First-principles data

## chromium dinitride (space group P-6m2), at 300 K
r2SCAN meta-GGA results
lattice thermal conductivity along the a axis: 180 W/mK
b-axis lattice thermal conductivity: 180 W/mK
c-axis phonon thermal conductivity k_ph: 240 W/mK

## AgZn2AlS4 (space group I-42m)
r2SCAN meta-GGA results
electron-phonon contribution to the band gap temperature coefficient at 300 K (fixed lattice): -0.40 meV/K
zero-point vibrational correction to the bandgap without lattice expansion: -120 meV
constant-volume vibrational band-gap renormalisation at 300 K: -189 meV

## TlC3H2S (space group P-1)
r2SCAN meta-GGA results
remark: without LO-TO splitting
highest-frequency Γ mode without LO–TO splitting: 3174 1/cm

## Fe3(BO3)F3 (space group P6_3/m), at 300 K
r²SCAN+U results
lattice thermal conductivity (k_L): 4.8 W/mK
k_L (no isotope scattering): 4.9 W/mK
κ_lat (grain size 100 nm): 3.5 W/mK
lattice thermal diffusivity α_L: 1.7 mm²/s
constant-volume volumetric heat capacity ρc_v: 2.75 MJ/(m³ K)
anharmonic phonon linewidth as a percentage of phonon frequency (weighted by heat capacity): 2.5

## ZnSnAsP (space group I2_12_12_1), at 600 K
r2SCAN meta-GGA results
median mean free path of heat-carrying phonons: 290 nm
median velocity of the phonons responsible for heat conduction: 2.6 km/s
thermal-conductivity-weighted median phonon lifetime: 110 ps

## epsilon-Fe5Al8, at 600 K
r2SCAN meta-GGA results
remark: metallic, and in good metals electrons carry most of the heat; the lattice part leaves out scattering by electrons, so may be too high
lattice thermal conductivity (k_L): 1.5 W/mK
k_L (no isotope scattering): 1.5 W/mK
κ_lat (grain size 100 nm): 1.4 W/mK
lattice thermal diffusivity α_L: 0.48 mm²/s
constant-volume volumetric heat capacity ρc_v: 3.04 MJ/(m³ K)
anharmonic phonon linewidth as a percentage of phonon frequency (weighted by heat capacity): 6.6

## ditungsten nitride (space group P6_3/mmc)
PBEsol with spin–orbit coupling results
superconducting gap parameter Δ: 0.20 meV
relative spread of the superconducting gap: 62 %
London length λ_L: 50 nm
coherence length in the superconducting state: 310 nm
electronic specific heat coefficient γ including electron-phonon enhancement: 5.6 mJ/(K² mol of formula units)
total DOS at the Fermi level (both spins): 0.53 per eV per atom

## KMgBO3 (space group P2_13)
r2SCAN meta-GGA results
static dielectric constant ε_0: 5.9